HSE06 hybrid DFT run on half-Heusler BiRhHf finished: calculated smallest direct gap = 0.81 eV
r2SCAN+rVV10 run on IrO2F2 (space group #14) finished: maximum local magnetic moment = 0.71 μB, saturation magnetisation μ_0M_s = 0.00 T, absolute value of the spin polarization at EF = 0.0 %, min(E_non-FM) − EFM = -34.7 meV per magnetic atom
HSEsol run on chalcopyrite CuGaTe2 (space group I-42d) finished: calculated energy band gap = 1.40 eV; vs measured: band gap = 1.2 eV (chalcopyrite, 300 K)
r2SCAN meta-GGA run on Na2LiCuF6 (space group Fm-3m) finished: ρ = 3.46 g/cm^3, atomization energy per atom = 3.82 eV per atom
r2SCAN+rVV10 run on silver monoiodide (space group #194) finished: enthalpy of formation = -0.24 eV per atom; vs measured: AgI (iodargyrite, P63mc): formation enthalpy = -61.8 kJ/mol (298 K)
DFT (PBE) run on Ir3HoB (space group #221) finished: atomic volume = 14.9 Å3/atom
r2SCAN meta-GGA run on CuIrGe (space group #43) finished: ρ = 13.51 g/cm^3, E_hull (compound itself excluded from the hull) = 162 meV atom⁻¹, atomization energy per atom = 5.03 eV per atom, total density of states (TDOS) at EF = 0.15 per eV per atom
r2SCAN+U+rVV10 run on FeMnRbCl6 (space group #216) finished: calculated energy band gap = 1.38 eV
r2SCAN meta-GGA run on Bi8Ni5Th6 (space group #82) finished: enthalpy of formation = -0.73 eV per atom
r2SCAN meta-GGA run on IrZrB (space group #189) finished: enthalpy of formation = -0.88 eV per atom
HSE06 hybrid DFT run on ScNa2RbF6 (space group #161) finished: calculated smallest direct gap = 8.71 eV
r2SCAN meta-GGA run on ThAsN (space group #129) finished: atomic volume = 18.1 Å3/atom
HSE06 hybrid DFT run on Th5La2O13 (space group #166) finished: calculated energy band gap = 5.57 eV
HSE06 hybrid DFT run on SnLa3Se3 (space group #5) finished: calculated energy band gap = 0.31 eV
r2SCAN+rVV10 run on ThBa2P2S (space group #194) finished: calculated smallest direct gap = 1.26 eV
r2SCAN+rVV10 run on Nb3Rh3Cs2Te12 (space group #6) finished: ρ = 5.78 g/cm^3, E_hull (compound itself excluded from the hull) = 41 meV atom⁻¹, atomization energy per atom = 4.09 eV per atom
r2SCAN+rVV10 run on Cs2AgAuCl6 (space group C2/c) finished: ρ = 4.46 g/cm^3, atomization energy per atom = 2.93 eV per atom
DD-r2SCANH with spin-orbit coupling run on HfZrO4 (space group P-4m2) finished: smallest vertical gap relative to the band gap Eg, both from DD-r2SCANH = 0.08 eV
HSE06 hybrid DFT run on Na3ScB2O6 (space group #2) finished: calculated energy band gap = 5.49 eV
r2SCAN meta-GGA run on In4Au4K (space group #87), no spin finished: enthalpy of formation = -0.25 eV per atom
r2SCAN+rVV10 run on Mg3FeO5H (space group #164) finished: calculated energy band gap = 1.34 eV
r2SCAN meta-GGA run on NaCu4S4 (space group P-3m1) finished: enthalpy of formation = -0.43 eV per atom
derived from r2SCAN and from the RPA on formation and cohesion (on PBE's orbitals) run on CsLi(NH2)2 (space group P6222) finished: RPA correction to the formation energy = 0.06 eV per atom
r2SCAN+U run on NbFeLi3O5 (space group #1) finished: atomic volume = 9.3 Å3/atom